DFT results

## rhombohedral Sr15SiO16 in R3m, no. 160
r2SCAN results
magnetic moment: 0.00 μB/atom